{"formula": "α-cristobalite SiO2(101) surface with 4.9 single silanols/nm²", "case": "etch step (*O)2HfF2 + H2O(g) → (*O)HfF2(OH) + *OH (H2O breaking the Hf-O back bond; once the site has reacted with 1 HF; Hf in place of the reacting Si atom; the site also has a dative bond to *OH), lateral cell size: 1.63 nm²", "xc": "rev-vdW-DF2//r2SCAN+rVV10", "remark": "not checked against measurements", "adsorption energy E_ads before reaction (negative = exothermic) [eV]": -0.89, "E(product) − E(separated reactants) [eV]": -0.02}
{"formula": "Si(110) with a monolayer of H (one on each outermost Si atom)", "case": "etch step (*Si)(*SiH)SiF2 + H2O(g) → (*SiH)SiF2(OH) + *SiH (H2O breaking the Si-Si back bond; once the site has reacted with 1 HF), lateral cell size: 1.25 nm²", "xc": "HSE06-D3(BJ)//r2SCAN+rVV10 with a CCSD(T) cluster correction", "remark": "not checked against measurements", "adsorption energy E_ads before reaction (negative = exothermic) [eV]": -0.19, "E(product) − E(separated reactants) [eV]": -1.63}